Computed values

Compound	Symmetry	System	Theory	Remark	ω_max(Γ) [cm-1]
Tl2MoO2S2	C2/c, #15	on the lattice of K2MoO2S2	HSE06	without LO-TO splitting	891
Ba4Se3Te	I4/mmm, #139	+1% uniaxial strain along [110], other dimensions held	r2SCAN	without LO-TO splitting	129